Computed values

CdZnTe₂ (R3m, no. 160)
functional: DFT-PBE
energy relative to the P-4m2 structure: 7.00 meV/atom